First-principles data

According to PBE0-D3(BJ)//ωB97X-D3(BJ), the gas-phase dissociation AsMe2(NHtBu) → AsMe2 + NHtBu (remark: not checked against measurements) has a bond dissociation energy at 0 K of 2.61 eV. According to PBE0-D3(BJ)//ωB97X-D3(BJ), the dissociation of gaseous Cr(C6H6)(CO)3 into Cr(C6H6)(CO)2 and CO (remark: not checked against measurements; the double hybrid and the other functionals disagree; a ground state's spin is unsure) has a bond dissociation energy at 0 K of 2.00 eV. According to ωB97M-V//ωB97X-D3(BJ), the gas-phase dissociation Co(CO)(NO)(thf) → Co(NO)(thf) + CO (thf: tetrahydrofuran) (remark: not checked against measurements; spin-contaminated) has a bond dissociation energy at 0 K of 1.23 eV. At the ωB97M-V//ωB97X-D3(BJ) level, the gas-phase dissociation CoCp(chd) → CoCp + chd (chd: 1,3-cyclohexadiene) (remark: not checked against measurements) shows a bond dissociation energy at 0 K of 2.20 eV. At the ωB97M-V//ωB97X-D3(BJ) level, the gas-phase dissociation Ti(CH2tBu)Cl3 → TiCl3 + CH2tBu (remark: not checked against measurements) shows a bond dissociation energy at 0 K of 2.03 eV. According to PBE0-D3(BJ)//ωB97X-D3(BJ), the gas-phase dissociation Ti(SiMe3)(OMe)3 → Ti(SiMe3)(OMe)2 + OCH3 (remark: not checked against measurements) has a bond dissociation energy at 0 K of 4.32 eV. At the CCSD(T)//ωB97X-D3(BJ) level, the gas-phase dissociation SiF3(NHtBu) → SiF2(NHtBu) + F (remark: not checked against measurements) shows a bond dissociation energy at 0 K of 7.10 eV. According to PBE0-D3(BJ)//ωB97X-D3(BJ), the gas-phase dissociation Ga(OH)(Me-amd)2 → Ga(Me-amd)2 + OH (Me-amd: N,N'-dimethylacetamidinato) (remark: not checked against measurements) has a bond dissociation energy at 0 K of 4.44 eV. At the PBE0-D3(BJ)//ωB97X-D3(BJ) level, the dissociation of gaseous WF5(NiPr2) into WF5 and NiPr2 (remark: not checked against measurements) shows a bond dissociation energy at 0 K of 2.97 eV. According to B2GP-PLYP-D3(BJ)//ωB97X-D3(BJ), the gas-phase dissociation YCp2Br → YCpBr + Cp (remark: not checked against measurements) has a bond dissociation energy at 0 K of 4.68 eV. According to PBE0-D3(BJ)//ωB97X-D3(BJ), the gas-phase dissociation Zr(NCO)(NMe2)3 → Zr(NMe2)3 + NCO (remark: not checked against measurements) has a bond dissociation energy at 0 K of 5.38 eV. According to PBE0-D3(BJ)//ωB97X-D3(BJ), the gas-phase dissociation La(NH2)(NMe2)2 → La(NMe2)2 + NH2 (remark: not checked against measurements) has a bond dissociation energy at 0 K of 3.84 eV.